## a-SiO2 with 4.1 surface OH sites per nm², band of the antisymmetric Si-O stretch of O bonded to two Si (mixed with the O-C stretch of CH3 bonded to O; one mode per cell) at the reacting site after the step O-H* + Si(nPr)(OMe)3 → O-Si(OMe)3* + C3H8, cell area 1.5 nm²
rev-vdW-DF2 results
remark: not checked against measurements; one small patch, and a learned potential made the glass; the product may have lower forms
integrated IR absorption intensity per cell, polarised along the surface normal: 89 km/mol

## Si(100)-(2×1), with one OH and one H on each dimer, and every OH on the same side of the row, band of the antisymmetric Hf-Cl stretch of Cl bonded to Hf (one mode per cell) at the reacting site after the step O-H* + HfCl4 → O-HfCl3* + HCl, 1.2 nm² cell
GGA-PBEsol results
remark: not checked against measurements; the product may have lower forms; less sure, as it couples to atoms that were held; rough, from few k-points
absolute IR intensity A per cell (E ∥ surface, both directions summed): 150 km/mol